First-principles data

rhombohedral Sr$_{2}$Cu$_{3}$Sn (space group R$\bar{3}$m)
functional: PET-OMat-S (machine-learned potential)
remark: without LO-TO splitting
top optical phonon: 153 cm-1

SrCaAuSb (space group F-43m), on the lattice of SrCaAuBi
functional: DFT-PBEsol
calculated band gap: 0.4 eV